Simulation summary

NiZrWN₄ (#63); r2SCAN meta-GGA; enthalpy of formation: -0.65 eV per atom
SrZnGa₂S₅ (#19); r2SCAN meta-GGA; calculated band gap: 2.54 eV
CaBiFeO₄ (#29); r2SCAN+U; enthalpy of formation: -2.02 eV per atom
Hf(CO3)2 (Pa-3); r2SCAN+rVV10; mass per unit volume: 4.14 g/cm³; signed distance to the hull of all other phases (positive above): 17 meV/atom; energy of cohesion: 6.55 eV per atom